1. 4H-SiC, complex of interstitial oxygen and a substitutional sulfur impurity at the carbon site, 4H, q = 0, Cs symmetry: PBEsol at r2SCAN's lattice (remark: the structure may be metastable in r2SCAN) mean distance from O to 3 Si neighbours (for the defect's O) 1.754 Å